DFT results

Calculations on Fe2PtPdNi2 in P4/mmm with r2SCAN yield a net spin moment of 1.39 μB per atom.
With WC, we obtain for L12 PtNi3 ((111)-plane biaxial strain: +2%, cell clamped out of plane) a net spin moment of 0.61 μB per atom. Experiment gives unstrained PtNi3 (Cu3Au type, Pm-3m) a saturation moment per atom of 0.415 μB (0 K, ordered state).
With MS-PBEl, we obtain for Mn3Si in Fm-3m (-0.5% biaxial strain in the (001) plane) a net spin moment of 0.75 μB per atom.
With HSE06, we obtain for ScCr2Ge2 in I4/mmm (-1.5% biaxial strain in the (001) plane) a net spin moment of 0.00 μB per atom.